{"compound": "cubic aluminium arsenide", "system": "(110) slab, d_slab = 4.1 Å", "method": "PBE", "surface energy [J/m2]": 0.6}
{"compound": "tetragonal lutetium nickel borocarbide", "space_group": "I4/mmm, #139", "system": "(100) slab, d_slab = 3.5 Å", "method": "PBE", "surface energy [J/m2]": 2.1}
{"compound": "rutile vanadium(IV) oxide", "system": "(100) slab, d_slab = 4.6 Å", "method": "PBE", "surface energy [J/m2]": 0.6}
{"compound": "tetragonal Rh2Cu", "space_group": "I4/mcm, #140", "system": "(101) slab, d_slab = 9.1 Å", "method": "PBE", "surface energy [J/m2]": 1.5}
{"compound": "rock-salt zirconium(III) nitride", "system": "(001) slab, d_slab = 9.1 Å", "method": "WC", "remark": "doubtful: it includes the strain energy of another functional's geometry", "surface energy [J/m2]": 1.7}
{"compound": "monoclinic HfO2", "space_group": "P21/c", "system": "(001) surface, 13.1 Å film", "method": "PW91", "remark": "doubtful: it includes the strain energy of another functional's geometry", "surface energy [J/m2]": 1.5}
{"compound": "tetrataenite (NiFe)", "system": "(101) slab, d_slab = 12.3 Å", "method": "EAM (force field)", "surface energy [J/m2]": 1.8}
{"compound": "rhombohedral CdHgZn3S5", "space_group": "R3m, #160", "system": "(11-20) slab, d_slab = 3.9 Å", "method": "PBEsol", "surface energy [J/m2]": 0.3}
{"compound": "trigonal Ga2AlPAs2", "space_group": "P3m1, #156", "system": "(11-20) slab, d_slab = 4.0 Å", "method": "PET-OMAD-S (machine-learned potential)", "surface energy [J/m2]": 0.6}
{"compound": "tetragonal GaAl2SbAs2", "space_group": "I-4m2, #119", "system": "(100) slab, d_slab = 4.2 Å", "method": "PBE", "surface energy [J/m2]": 0.5}
{"compound": "tetragonal BaLi2GeS4", "space_group": "I-42m, #121", "system": "(100) slab, d_slab = 6.7 Å", "method": "r²SCAN+D3(BJ)", "remark": "doubtful: it includes the strain energy of another functional's geometry", "surface energy [J/m2]": 0.6}
{"compound": "orthorhombic HfTiGe2Si2", "space_group": "F222, #22", "system": "(110) slab, d_slab = 6.6 Å", "method": "PET-MAD-S 1.6 (machine-learned potential)", "surface energy [J/m2]": 1.6}